Calculated properties

O vacancy with one H inside, in amorphous InSnO (cation ratio In:Sn = 9:1), mean over sites / HISS + transition-state theory with r2SCAN prefactors (remark: a learned potential made the glass; not checked against measurements; in r2SCAN it would probably ionise first at most sites) / log10 of the rate in Hz at 100 °C for the lowest-barrier hop that takes H off a metal and into a hydroxyl, charge +1: -7.4 / log10 of the rate in Hz at 250 °C for the lowest-barrier hop that takes H off a metal and into a hydroxyl, charge +1: -1.6 / log10 of the rate in Hz at 400 °C for the lowest-barrier hop that takes H off a metal and into a hydroxyl, charge +1: 1.7
reactant complex of the gas-phase ligand exchange Mo(CH2CHCH2)Cp(CO)2 + AlH(CH3)2 → MoHCp(CO)2 + Al(CH2CHCH2)(CH3)2, singlet / ωB97X-D3(BJ) / Al-C internuclear distance for the bond formed in going from reactants to products: 4.16 Å / Mayer bond order of the Al–C bond formed in the reaction: 0.00
amorphous In-Ga-Zn-O (In:Ga:Zn = 1:4:1), Ga atom (bonded to 4 O; 3.57 Å from the defect) at an O vacancy holding two H (charge +2; as one H on metal and a hydroxyl; the missing O was bonded to 2 Ga and 1 Zn; nearest metals Ga at 1.8 Å, Ga at 1.9 Å, Zn at 2.6 Å, Ga at 2.9 Å and Ga at 3.7 Å) / LAK on r2SCAN geometries (remark: such values missed their lab check; a learned potential made the glass) / ⁷¹Ga C_Q: 19.0 MHz
monoclinic ZrO2 (P21/c), Pd on Zr's site, charge +1, spin 1/2, about C1 symmetry, nucleus: O with 1 Pd at 1.97 Å and 3 Zr at 2.18 to 2.32 Å, 3.97 Å from the atom with the most spin / DFT-HSE06 (remark: a lower, rearranged state exists) / principal component of A(¹⁷O) with the smallest absolute value: -0.09 MHz / intermediate-magnitude principal value of the ¹⁷O hyperfine tensor: 2.98 MHz / largest-magnitude principal value of the ¹⁷O hyperfine tensor: 10.2 MHz / core contribution to the ¹⁷O Fermi contact term: -1.40 MHz
amorphous In-Ga-Zn oxide (In:Ga:Zn = 10:1:1), O atom (bonded to 2 In and 1 Ga; 2.24 Å from the defect) at an O vacancy (charge +2; the missing O was bonded to 3 In; nearest metals In at 1.8 Å, In at 2.4 Å, In at 2.5 Å, In at 3.2 Å and In at 3.3 Å) / DFT-r2SCAN (remark: not checked against measurements; a learned potential made the glass; without the cell's charged background, about 0.2 eV higher per unit of positive charge; with the core hole its sign may differ) / O 1s BE shift (initial state only) vs. mean O BE of the defect-free film: 0.51 eV / O 1s binding energy shift in the initial-state approximation, relative to the same atom without the defect: 0.49 eV
Ru (P63/mmc), N-S pair (interstitial N and S on Ru's site), 96-site supercell, 4.33 Å apart, sharing 1 host neighbour, N beside 5 Ru / DFT-r2SCAN / change in relaxation volume upon pair formation: -0.7 Å3 / greatest distance moved by a host atom: 0.65 Å / Bader charge on N: -1.02 e / minimum N-Ru distance: 1.89 Å / Bader charge on S: -0.56 e / minimum S-Ru distance: 2.36 Å
m-HfO2, Si_Hf-Cu_i, charge +2, spin 1/2, about C1 symmetry, nucleus: Hf with 7 O at 2.04 to 2.26 Å, 3.97 Å from the atom with the most spin / r2SCAN on HSE06 geometries (remark: hardly checked against measurements for such a metal; the isotropic part lacks core polarization) / ¹⁷⁷Hf isotropic hyperfine parameter a_iso: 2.30 MHz / ¹⁷⁷Hf anisotropic hyperfine parameter b (A∥ = a + 2b): 0.84 MHz
a free-standing (111) film of 5 cation layers cut from non-polar orthorhombic (Pbcn) Hf0.5Zr0.5O2, indexed on a 4.9 × 5.7 × 5.2 Å cell, Hf and Zr in alternate planes, with 1 HF taken up on each face per 48 Å² cell / r2SCAN on r2SCAN+rVV10 geometries (remark: not checked against measurements; the bare film is only metastable; it may have no barrier to the lower form; only metastable) / reaction energy per HF taken up by the bare film (negative if exothermic): -2.512 eV
dangling bond on an In atom bonded to two P and one O, close to the interface of In-terminated InP(001) with Al2O3, 0.5 Å into the InP from interface 1, the upper cation-terminated (001) face of InP against Al2O3, total charge -1, reaction: In-H + H in a bond of the channel → bare In + H2 / DFT-HSE06 (remark: one path at one site in one model; the bonds that change differ from those named; not checked against measurements) / energy of the initial state relative to the neutral dangling bond alone, H2 in the gas and an electron at the conduction edge of InP: 0.56 eV / energy of the transition state relative to the neutral dangling bond alone, H2 in the gas and an electron at the conduction edge of InP: 1.51 eV / energy of the final state relative to the neutral dangling bond alone, H2 in the gas and an electron at the conduction edge of InP: 0.15 eV
amorphous In-Ga-Zn-O (In:Ga:Zn = 3:1:1), O atom (bonded to 2 In, 1 Ga and 1 Zn; 3.19 Å from the defect) at an O vacancy holding one H (charge +1; as H on metal; the missing O was bonded to 1 In and 2 Ga; nearest metals Ga at 1.9 Å, Ga at 2.2 Å, In at 2.8 Å, In at 3.4 Å and In at 3.5 Å) / LAK on r2SCAN geometries (remark: such values missed their lab check; a learned potential made the glass) / ¹⁷O quadrupole coupling constant (C_Q): 3.13 MHz
Ca-substituted GaAs (F-43m, Ga-site dopant fraction 6.25%, dopant concentration 1.4×10²¹ cm⁻³), periodic array of neutral dopants, at the undoped r2SCAN lattice, no spin-orbit coupling / TASK on r2SCAN geometries (remark: the same calculation in HSE06 missed its lab check) / theoretical energy gap change of the dopant-free host with an equal number of holes in a homogeneous neutralizing background: 0.013 eV / optical bandgap increase of the undoped host with as many holes in a homogeneous neutralizing background: 0.648 eV / hole optical effective mass (undoped host, same hole concentration, jellium background): 0.429 m_0 / bare plasma frequency ωp of the pristine host at equal hole density in a uniform neutralising background: 2.10 eV
the reaction HfH(NH2)Cl* → HfH(NH2)* + Cl* on Hf/N-terminated HfN(100) / harmonic transition-state theory on optB88-vdW//rev-vdW-DF2 (remark: the same calculation in rev-vdW-DF2 missed its lab check on barriers) / base-10 logarithm of the forward reaction rate constant in s⁻¹ at 200 °C: 5.3 / base-10 logarithm of the forward reaction rate constant in s⁻¹ at 300 °C: 6.6 / base-10 logarithm of the forward reaction rate constant in s⁻¹ at 400 °C: 7.5 / log₁₀(k_−1/s⁻¹), reverse step, per site with θ = 1 for each reacting adsorbate, T = 300 °C: 9.0
HfO2 in the tetragonal P42/nmc phase with 6.25% magnesium and 6.25% molybdenum substitution on the cation sublattice, stress-free, one quasi-random Hf28Mg2Mo2O64 cell / DFT-r2SCAN (remark: the same calculation in r2SCAN+rVV10 missed its lab check; the tetragonal cell is distorted, and is tetragonal only on average) / direction-averaged clamped-strain static permittivity: 33.9 / lowest principal low-frequency permittivity at constant strain, electronic plus ionic: 21.1 / intermediate principal low-frequency dielectric constant at constant strain, ionic plus electronic: 32.6 / largest principal low-frequency dielectric constant, clamped (fixed strain): 48.0
alpha-quartz O2Si, Al_Si-K_i, charge +1, spin 1/2, about C1 symmetry, nucleus: Si with 4 O at 1.59 to 1.67 Å, 1.67 Å from the atom with the most spin / PBEsol on HSE06 geometries (remark: HSE06, which gave the structure, may spread the hole too far; the isotropic part lacks core polarization) / isotropic hyperfine constant a(²⁹Si): 17.7 MHz / silicon-29 dipolar hyperfine coupling constant (A∥ − A_iso)/2: -0.66 MHz
surface reaction SiH3I_ads → SiH3_ads + I_ads on C54-type TiSi2(131) terminated by both Si and Ti atoms (axis convention a < b < c) / r2SCAN+rVV10//rev-vdW-DF2 (remark: not checked against measurements) / ΔE_rxn (species adsorbed separately): -1.26 eV
bulk MgF2 (P42/mnm), etch reaction MgF2(s) + CH3SH(g) → MgF(SCH3)(g) + HF(g) / HSE06-D3(BJ)//r2SCAN+rVV10 (remark: only r2SCAN+rVV10 has a lab check's verdict) / ΔE_overall per atom removed: 4.83 eV
surface reaction SiH2Cl2* → SiHCl2* + H* over MnP-structured RhSi(011), Si-terminated, axes b < a < c, with a preadsorbed F density of 10.1 per nm², 1.58 nm² cell / RPBE//rev-vdW-DF2 (remark: the surface itself rearranges; the layer rearranges into a lower form than its reference; the layer has a lower arrangement that the search missed; counts from the reactant's rearranged layer; may include a further rebuilding of the surface; the reactant is unbound in this method, so this means little) / energy barrier for the surface reaction from the adsorbed initial state: 0.52 eV
H-covered Ge(001)-2×1, neutral Se atom on Ge's site, 1.28 nm² cell / r2SCAN+rVV10 / mean Se–host bond length in the top atomic layer, without that site's H: 2.53 Å
alpha-Al2O3 (R-3c), Mo on Al's site, net spin 3 μB at charge 0 and 2 μB at charge -1 / DD-r2SCAN (remark: such values missed their lab check) / vertical emission energy for radiative capture of an electron by the defect in charge state 0: 1.14 eV / vertical electron photoionization energy of the defect in charge state -1: 3.57 eV / vertical luminescence energy for valence-band hole capture, initial defect charge -1: 6.58 eV / vertical photoionisation energy for hole release from charge state 0: 9.01 eV
gaseous Hf(allyl)(NMe2)3, name: (allyl)tris(dimethylamido)hafnium / binary-encounter-Bethe (BEB) theory on G0W0 levels//ωB97X-D3(BJ) (remark: not checked against measurements) / total electron-impact ionization cross section at 50 eV: 38.8 Å² / total electron-impact ionization cross section at 70 eV: 40.6 Å² / total electron-impact ionization cross section at 100 eV: 39.1 Å² / total electron-impact ionization cross section at 200 eV: 30.7 Å² / total electron-impact ionization cross section at 500 eV: 17.9 Å² / total electron-impact ionization cross section at 1000 eV: 10.8 Å²
diffusion of the pair of substitutional B and a vacancy on Si sites along the Σ3 (111)[1-10] symmetric tilt grain boundary in fluorite NiSi2 / DFT-r2SCAN (remark: not checked against measurements) / ΔE_seg (reference: same defect in bulk NiSi2, negative = segregation favored): 1.02 eV
reaction of AlHCl2 with H2 to form AlH2Cl and HCl in the gas phase / transition-state theory with Eckart tunneling on ωB97M-V//ωB97X-D3(BJ) (remark: this method missed its lab check on rates) / common logarithm of the limiting high-pressure reaction probability per collision at 100 °C: -22.7 / common logarithm of the limiting high-pressure reaction probability per collision at 200 °C: -18.5 / common logarithm of the limiting high-pressure reaction probability per collision at 300 °C: -15.8 / common logarithm of the limiting high-pressure reaction probability per collision at 400 °C: -13.9
interstitial H near the Si2N2O/Si(001) interface, 8.4 Å into the Si from interface 1, bonded to 2 Si at charge +1, bonded to 1 Si at charge -1, Fermi level at the VBM of Si, against H2 molecules / DFT-HSE06 (remark: one site in one model; not checked against measurements) / formation energy (q = +1): 0.81 eV / formation energy (q = 0): 1.79 eV / formation energy (q = -1): 2.48 eV
wurtzite OZn, Ag_Zn-Va_O, net spin 1 μB at charge 0 and 0 μB at charge -1 / DFT-r2SCAN (remark: one charge is never the lowest (negative U); this method missed its lab check) / acceptor level (−/0) above Ev: 0.75 eV / acceptor level (−/0) below Ec: 0.51 eV
clean ZrN(100) surface after uptake of 2.4 Br atoms/nm², 0.84 nm² cell / RPBE//r2SCAN+rVV10 / work function: 4.51 eV / change in surface work function compared with the surface before modification: 2.39 eV
O diffusion along the (11-21)[1-100] symmetric tilt grain boundary in hcp Ti / DFT-r2SCAN (remark: this method missed its lab check) / Em(O_i) along [1-100]: 1.76 eV / Em(O_i) along [11-2-6]: 1.76 eV
the reaction SiH2I2* → SiH2I* + I* on Si-terminated CoSi2(111) precovered with 1.8 PF3 per nm², 1.12 nm² cell / optB88-vdW//rev-vdW-DF2 (remark: the same calculation in rev-vdW-DF2 missed its lab check on clean surfaces' barriers; any barrier to entering the layer is left out) / ETS − E(gas-phase reactant): -0.15 eV
4H-CSi (P63mc), Al_Si-Va_Si, on the hexagonal site of Si and the quasi-cubic site of Si, net spin 2 μB at charge -1 and 3 μB at charge -2 / DFT-r2SCAN (remark: the same atoms are lower as another defect; the spin is unsure; may be a broken-symmetry spin state; the pair isn't bound at some charges; such values missed their lab check) / emission FWHM at 0 K for electron capture in charge state -1: 0.31 eV / PL FWHM (0 K, hole capture, initial charge -2): 0.31 eV
H2O adsorbed on Rh(211) precovered with 1.7 (EtCp) per nm², 1.78 nm² cell / rev-vdW-DF2 / shortest interfacial O–Rh bond, adsorbate O to surface Rh: 2.34 Å / maximum O–H bond distance in the adsorbate: 0.99 Å
AsGa (F-43m), Si_Ga at the perfect screw dislocation, Burgers vector 1/2⟨110⟩, line along ⟨110⟩, core structure: glide set, reconstructed with a double period, one defect per 16.0 Å of line / dielectric-dependent r2SCAN hybrid on r2SCAN geometries (remark: the same calculation in r2SCAN missed its lab check in Si) / Eb to the dislocation (Eb > 0 attractive), EF at midgap, q_core = 0, q_bulk = +1: 0.32 eV
aqueous conversion of [ReO3(C6H5O2)(H2O)] (distorted octahedral, singlet, ligand bound by 1 phenolic O and 1 phenolic OH, protonated at coordinated phenolic O) to [ReO2(C6H4O2)(OH)(H2O)] (octahedral, singlet, ligand bound by 2 phenolic O), balanced by liquid water; ligand, in any protonation state: catecholate / r2SCAN-D4/SMD//B3LYP-D4 with no outer waters (remark: not checked against measurements) / ΔG° at 25 °C: -4.5 kJ/mol
amorphous In-Ga-Zn-O (In:Ga:Zn = 4:1:1), O atom (bonded to 3 In and 1 Ga; 3.75 Å from the defect) at an O vacancy with one H 3.6 Å away (charge -1; as H on metal; the missing O was bonded to 2 In, 1 Ga and 1 Zn; the metals nearest to the vacant site are Zn at 1.8 Å, In at 1.8 Å, Zn at 2.5 Å, In at 2.7 Å and In at 3.5 Å) / LAK on r2SCAN geometries (remark: such values missed their lab check; a learned potential made the glass; it may ionize in a larger cell; metals trap two of the electrons, and in HSE06 such forms are almost never as stable as charge +1) / ¹⁷O quadrupole coupling constant (C_Q): -3.11 MHz